Calculated properties

Crystal & Space group & Method & Mean atomic volume [Å3/atom] \\
\hline
Al$_3$As$_2$Bi & P3m1 & DFT-r2SCAN & 25.7 \\